compound & symmetry & method & remark & formation energy per atom [eV atom⁻¹] \\
\hline
Na5H4F & C2/m & RPA@r2SCAN & - & -0.8 \\
scandium zirconium zinc nitride Sc2ZrZnN & No. 123 & PET-OMat-S (machine-learned potential) & - & -1.0 \\
AgPd5Al4 intermetallic & No. 123 & PET-OMat-S (machine-learned potential) & - & -0.8 \\
lanthanum platinum aluminum germanide LaPtAl4Ge2 & No. 166 & DFT-HSE06 & - & -0.8 \\
barium hafnium tin oxide Ba4HfSnO8 & No. 65 & DFT-r2SCAN & - & -3.1 \\
rubidium gold bromide Rb4AuBr3 & No. 65 & DFT-PBEsol & - & -1.4 \\
NaK2P & Fm-3m & DFT-PBEsol & - & -0.1 \\
InHBr2 & No. 194 & rVV10 & - & -0.4 \\
Ba3P2O2Te6 & No. 164 & MACE-MPA-0+D3(BJ) (machine-learned potential) & - & -1.2 \\
SrZnAsF & No. 129 & DFT-PBEsol & - & -1.9 \\
ScBi2S4Br & C2/m & PET-MAD-S 1.6 (machine-learned potential) & - & -1.1 \\
W4Rh intermetallic & No. 166 & vdW-DF-C09 & doubtful: it includes the strain energy of another functional's geometry & 0.2 \\
Pb4CdSTe4 & No. 160 & SOGGA & - & -0.4 \\
magnesium gallium nitride Mg6Ga2N & No. 225 & rev-vdW-DF2 & - & -0.3 \\
Co3Ga2Al intermetallic & No. 123 & BEEF-vdW & - & -0.4 \\
La4IrZn3 intermetallic & No. 123 & BEEF-vdW & - & -0.4 \\